r2SCAN gives a Mg dopant on an Ag site in In4CuAg (space group #97) (Mg doping level: 25%) a mean density of states in a window of roughly ±0.4 eV centred on EF of 0.356 states/eV per atom.
PBE+D3(BJ) predicts that V2ZrHfS8 (space group #12) has a mean density of states in a window of roughly ±0.4 eV centred on EF of 0.490 states/eV per atom, a spin polarization ratio near the Fermi energy of 68.47 %, a maximum site-projected spin moment of 1.014 μB and a ΔE_mix vs. P2/m HfVS4 and P2/m ZrVS4 of 0.215 meV per atom.
r2SCAN gives CsCl-type FeTi a mean density of states in a window of roughly ±0.4 eV centred on EF of 0.264 states/eV per atom.
revPBE+D3(BJ) predicts that a Ge dopant on a P site (next to 1 B) in AlBP2 (space group #12) (Ge doping level: 6.25%) has a mean density of states in a window of roughly ±0.4 eV centred on EF of 0.114 states/eV per atom.
PBE predicts that a neutral Mo-on-Ti antisite in Ti2WMoAl12 (space group I4/mmm) (32-atom cell) has a mean density of states in a window of roughly ±0.4 eV centred on EF of 0.332 states/eV per atom.
BLYP predicts that SnPd2Li (space group #225) has a mean density of states in a window of roughly ±0.4 eV centred on EF of 0.390 states/eV per atom.
PBE+D3(BJ) gives a Bi dopant on a Te site (site 1 of 2) in Pt3Se4Te2 (space group #156) (1 out of 8) a mean density of states in a window of roughly ±0.4 eV centred on EF of 0.309 states/eV per atom.
PBEsol predicts that a neutral interstitial N atom in AuPt3La2Si4 (space group #5) (30-atom host supercell) has a mean density of states in a window of roughly ±0.4 eV centred on EF of 0.392 states/eV per atom.
PBEsol predicts that a neutral Pt-on-Fe antisite in FePt2Ni (space group P4/mmm) (32-atom cell) has a mean density of states in a window of roughly ±0.4 eV centred on EF of 0.954 states/eV per atom, a spin polarization ratio near the Fermi energy of -36.85 %, a total spin moment ms of the cell of 33.61 μB and a maximum site-projected spin moment of 3.161 μB.
r2SCAN+rVV10+SOC gives PdNi7Ge4Si4 (space group Pm) a mean density of states in a window of roughly ±0.4 eV centred on EF of 0.293 states/eV per atom.
PBE+D3 gives the neutral Al vacancy in CuAl2 (space group #164) (27-atom supercell under +2% (0001) biaxial strain ({111} of the parent cubic lattice)) (remark: doubtful) a mean density of states in a window of roughly ±0.4 eV centred on EF of 0.355 states/eV per atom.
PBEsol predicts that ordered W0.5Mo0.5Te2 (space group #11) has a mean density of states in a window of roughly ±0.4 eV centred on EF of 0.327 states/eV per atom.
LAK predicts that a Cd dopant on a Li site in ZnLiSb (space group #59) (doped at 1 in 8, biaxially strained by +0.5% in the (100) plane) has a mean density of states in a window of roughly ±0.4 eV centred on EF of 0.107 states/eV per atom.
PBEsol predicts that TiMoSi4 (space group F222) has a mean density of states in a window of roughly ±0.4 eV centred on EF of 0.372 states/eV per atom.
GFN1-xTB (tight binding) gives Si2GeC (space group P-4m2) a mean density of states in a window of roughly ±0.4 eV centred on EF of 0.113 states/eV per atom, an isotropic shear modulus μ (Hill approximation) of 65.95 GPa, a VRH-averaged elastic modulus E of 168.3 GPa, a Poisson's ratio (Voigt–Reuss–Hill average) of 0.276, a polycrystalline longitudinal sound velocity of 7.713 km s⁻¹ and a transverse acoustic velocity vT in polycrystalline form of 4.289 km s⁻¹.
TPSS predicts that Nb2VN3 (space group P-6m2) has a mean density of states in a window of roughly ±0.4 eV centred on EF of 0.188 states/eV per atom.